Calculated properties

harmonic transition-state theory on r²SCAN+rVV10//rev-vdW-DF2 gives the reaction Ir(EtCp)(cod)* → Ir(cod)* + (EtCp)* on Ir(111) precovered with 5.0 O per nm² (1.61 nm² cell, cod: 1,5-cyclooctadiene) (remark: the same calculation in rev-vdW-DF2 missed its lab check on clean surfaces' barriers; the saddle is mainly another motion than the bond's breaking; may be too fast, as any rise to the separated fragments isn't counted) a log10 of the forward rate constant in s⁻¹ at 200 °C of 2.4, a log10 of the forward rate constant in s⁻¹ at 300 °C of 4.3 and a log10 of the forward rate constant in s⁻¹ at 400 °C of 5.6.
harmonic transition-state theory on RPBE//rev-vdW-DF2 predicts that the reaction HCN* → CH* + N* on Rh(111) precovered with 2.0 CN per nm² (1.01 nm² cell) has a log10 of the forward rate constant in s⁻¹ at 200 °C of 3.7, a log10 of the forward rate constant in s⁻¹ at 300 °C of 5.3, a log10 of the forward rate constant in s⁻¹ at 400 °C of 6.5 and a common logarithm of the rate constant of the back reaction in s⁻¹ per site, at 300 °C and unit coverages of 0.1.
harmonic transition-state theory on optB88-vdW//rev-vdW-DF2 predicts that CH2CHCH(CH2)O* → CH2CH(O)CHCH* + H* on Mo(110) (remark: the same calculation in rev-vdW-DF2 missed its lab check on barriers) has a log10 of the forward rate constant in s⁻¹ at 200 °C of 9.2, a log10 of the forward rate constant in s⁻¹ at 300 °C of 9.9, a log10 of the forward rate constant in s⁻¹ at 400 °C of 10.4 and a common logarithm of the rate constant of the back reaction in s⁻¹ per site, at 300 °C and unit coverages of 3.8.
harmonic transition-state theory on r²SCAN+rVV10//rev-vdW-DF2 predicts that the reaction cyclo[CH2CH2CH2CHCHCH]* → chd* + H* on N/Ti-terminated TiN(100) (chd: 1,3-cyclohexadiene) (remark: the same calculation in rev-vdW-DF2 missed its lab check on barriers) has a log10 of the forward rate constant in s⁻¹ at 200 °C of 0.3, a log10 of the forward rate constant in s⁻¹ at 300 °C of 2.6, a log10 of the forward rate constant in s⁻¹ at 400 °C of 4.3 and a common logarithm of the rate constant of the back reaction in s⁻¹ per site, at 300 °C and unit coverages of 10.5.
harmonic transition-state theory on optB88-vdW//rev-vdW-DF2 predicts that cleavage of the bond between Al and CH3CH(CH2)CH3 in CpAl(CH3CH(CH2)CH3)2* yielding CpAl(CH3CH(CH2)CH3)* + CH3CH(CH2)CH3* on the Al/Rh-terminated RhAl(110) slab (remark: the same calculation in rev-vdW-DF2 missed its lab check on barriers) has a log10 of the forward rate constant in s⁻¹ at 200 °C of 6.0, a log10 of the forward rate constant in s⁻¹ at 300 °C of 7.0, a log10 of the forward rate constant in s⁻¹ at 400 °C of 7.8, a common logarithm of the rate constant of the back reaction in s⁻¹ per site, at 300 °C and unit coverages of 6.0 and a base-10 logarithm of the reactive sticking coefficient at 300 °C of 0.0.
harmonic transition-state theory on rev-vdW-DF2 predicts that the reaction C2* → 2 C* on Si-terminated MnP-type RhSi(011) (axes b < a < c) (remark: this method missed its lab check on barriers; the surface itself rearranges) has a log10 of the forward rate constant in s⁻¹ at 200 °C of -14.6, a log10 of the forward rate constant in s⁻¹ at 300 °C of -9.8, a log10 of the forward rate constant in s⁻¹ at 400 °C of -6.4 and a common logarithm of the rate constant of the back reaction in s⁻¹ per site, at 300 °C and unit coverages of 1.7.
harmonic transition-state theory on rev-vdW-DF2 gives the reaction Ni(tmeda)(CH3)Cl* + H* → Ni(tmeda)Cl* + CH4* on Al/Ni-terminated NiAl(110) (tmeda: tetramethylethylenediamine) (remark: this method missed its lab check on barriers; a bond is so stretched that an adsorbate may be little more than its pieces; a lower minimum lies just before the saddle) a log10 of the forward rate constant in s⁻¹ at 200 °C, per site at unit coverages of 13.0, a log10 of the forward rate constant in s⁻¹ at 300 °C, per site at unit coverages of 13.1 and a log10 of the forward rate constant in s⁻¹ at 400 °C, per site at unit coverages of 13.1.
harmonic transition-state theory on rev-vdW-DF2 gives OBO* → BO* + O* on Ru(0001) (remark: this method missed its lab check on barriers) a log10 of the forward rate constant in s⁻¹ at 200 °C of 1.7, a log10 of the forward rate constant in s⁻¹ at 300 °C of 3.5, a log10 of the forward rate constant in s⁻¹ at 400 °C of 4.8 and a common logarithm of the rate constant of the back reaction in s⁻¹ per site, at 300 °C and unit coverages of 4.0.
harmonic transition-state theory on RPBE//rev-vdW-DF2 gives the reaction Al(N(CH3)2)(C2H5)* → Al(C2H5)* + N(CH3)2* on Al/Sc-terminated Al3Sc(111) (remark: the saddle has no imaginary mode on a rigid slab) a log10 of the forward rate constant in s⁻¹ at 200 °C of 7.7, a log10 of the forward rate constant in s⁻¹ at 300 °C of 8.8, a log10 of the forward rate constant in s⁻¹ at 400 °C of 9.5 and a common logarithm of the rate constant of the back reaction in s⁻¹ per site, at 300 °C and unit coverages of 11.0.
harmonic transition-state theory on r²SCAN+rVV10//rev-vdW-DF2 gives SiCl4(a) → SiCl3(a) + Cl(a) on the (110) face of CsCl-prototype RuSi terminated by both Ru and Si (remark: the same calculation in rev-vdW-DF2 missed its lab check on barriers; DFT didn't follow the whole path) a log10 of the forward rate constant in s⁻¹ at 200 °C of 4.8, a log10 of the forward rate constant in s⁻¹ at 300 °C of 6.1, a log10 of the forward rate constant in s⁻¹ at 400 °C of 7.1, a common logarithm of the rate constant of the back reaction in s⁻¹ per site, at 300 °C and unit coverages of -2.8 and a base-10 logarithm of the reactive sticking coefficient at 300 °C of -5.3.
harmonic transition-state theory on r²SCAN+rVV10//rev-vdW-DF2 predicts that the surface reaction cyclo[C(CH2CH3)(SiI2)CHCHCHCH](ads) → cyclo[C(CH2CH3)(SiI)CHCHCHCH](ads) + I(ads) on IrSi(011) (Si termination, b < a < c setting) (remark: the same calculation in rev-vdW-DF2 missed its lab check on barriers) has a log10 of the forward rate constant in s⁻¹ at 200 °C of 10.4, a log10 of the forward rate constant in s⁻¹ at 300 °C of 10.8, a log10 of the forward rate constant in s⁻¹ at 400 °C of 11.0 and a common logarithm of the rate constant of the back reaction in s⁻¹ per site, at 300 °C and unit coverages of 9.7.
harmonic transition-state theory on RPBE//rev-vdW-DF2 gives the surface reaction CH3CH2CH2(a) → CH3CH2CH(a) + H(a) on the N termination of ε-TaN(10-11) a log10 of the forward rate constant in s⁻¹ at 200 °C of 5.9, a log10 of the forward rate constant in s⁻¹ at 300 °C of 7.2, a log10 of the forward rate constant in s⁻¹ at 400 °C of 8.1 and a common logarithm of the rate constant of the back reaction in s⁻¹ per site, at 300 °C and unit coverages of 1.5.